Calculated properties

At the r²SCAN level, the (001) surface of CaRu2As2 in I4/mmm (remark: on (001), C nearest to Ca, O to As and Ca) shows a r2SCAN energy of CO2 fragments coadsorbed on neighboring sites of 0.52 eV.
According to r²SCAN, the (0001) surface of Ca2Hg7 in P-3m1 (remark: on (0001), C nearest to Hg, O to Ca and Hg) has a r2SCAN energy of CO2 fragments coadsorbed on neighboring sites of 1.66 eV.
According to r²SCAN, the (10-10) surface of Fe3InSn2 in P6/mmm (remark: on (10−10), C next to Fe, O to Fe, In and Sn) has a r2SCAN energy of CO2 fragments coadsorbed on neighboring sites of -0.26 eV.
At the r²SCAN level, CaZn10Al2(111) surface in Fmmm (remark: on the first side of (111), C next to Zn, O to Al, Ca and Zn) shows a r2SCAN energy of CO2 fragments coadsorbed on neighboring sites of -1.01 eV.
At the r²SCAN level, CeZn2Al2(112) surface in I4/mmm (remark: on (112), C next to Al and Ce, O to Al, Ce and Zn) shows a r2SCAN energy of CO2 fragments coadsorbed on neighboring sites of -1.21 eV.
At the r²SCAN level, HfTiN(100) surface in Cmmm (remark: on (100), next to Hf and Ti) shows a r2SCAN energy of CO2 fragments coadsorbed on neighboring sites of -4.55 eV.
At the r²SCAN level, MAX-phase Ti2GaN(10-10) surface (remark: on (10−10), C nearest to Ga, O to Ga and Ti) shows a r2SCAN energy of CO2 fragments coadsorbed on neighboring sites of -1.47 eV.
According to r²SCAN, chalcopyrite CdGeAs2(100) surface (remark: on (100), C next to Cd, O to Cd and Ge) has a r2SCAN energy of CO2 fragments coadsorbed on neighboring sites of 0.30 eV.
At the r²SCAN level, ScFe6Sn6(10-10) surface in P6/mmm (remark: on the ScFe2Sn2 side of (10−10), C next to Fe and Sc, O to Fe, Sc and Sn) shows a r2SCAN energy of CO2 fragments coadsorbed on neighboring sites of -2.00 eV.
At the r²SCAN level, the (100) surface of Zn2SnSiAs4 in I-4 (remark: on (100), C next to Zn, O to Sn and Zn) shows a r2SCAN energy of CO2 fragments coadsorbed on neighboring sites of 0.27 eV.
At the r²SCAN level, Ca2Ni21B6(100) surface in Fm-3m (remark: on (100), next to Ca and Ni) shows a r2SCAN energy of CO2 fragments coadsorbed on neighboring sites of -2.35 eV.